Calculated properties

At the level of a mean-field microkinetic model on optB88-vdW//rev-vdW-DF2 (worse than guessing on published processes), thermal atomic layer deposition of CoSi2 on the Co/Si-terminated CoSi2(110) surface using Co(iPr-amd)_2 followed by Si3H8 (doses: 10 Pa for 2 s then 100 Pa for 10 s, with 5 s purges, iPr-amd: N,N'-diisopropylacetamidinate) (remark: this model missed its lab check; the precursor already loosens a ligand as it lands; the model has no sink for the precursor's carbon, so any that stays limits growth; no growth of CoSi2, with solid C favoured; that may be false, as this functional puts deposition too far uphill) shows a net Co growth per cycle (100 °C) of 0.00 atoms/nm², a net Si growth per cycle (100 °C) of 0.00 atoms/nm², a net Co growth per cycle (200 °C) of 0.00 atoms/nm², a net Si growth per cycle (200 °C) of 0.00 atoms/nm², a net Co growth per cycle (400 °C) of 0.00 atoms/nm² and a net Si growth per cycle (400 °C) of 0.00 atoms/nm².